With rSCAN, we obtain for Nb3NaK2S9 in P3m1, no. 156 a calculated bandgap of 0.64 eV.